Within r2SCAN+D4, L-antimony(III) oxide fluoride is found to have a crystallographic density Dx of 5.30 g/cc and a formation energy ΔEcp relative to the most competing phases of -9 meV/atom. tetragonal CsO2Tl (I4/mcm) was studied in r2SCAN, where its crystallographic density Dx equals 6.54 g/cc.